DFT results

Crystal  Symmetry  Functional  Result
Ti2V10CrMo3  Pmmm  r²SCAN  density 7.041 g/cm³; mean distance to the nearest neighbour 2.606 Å; lattice constant a 6.057 Å; lattice constant b 6.059 Å; lattice constant c 6.072 Å; mean distance from Mo to its 8 nearest neighbours 2.639 Å
Ni$_2$AlSi$_2$Ge  P2$_1$, #4  r²SCAN  density 5.663 g/cm³; mean distance to the nearest neighbour 2.382 Å; lattice constant a 5.541 Å; lattice constant b 5.538 Å; lattice constant c 5.909 Å; β of the conventional cell 117.9 °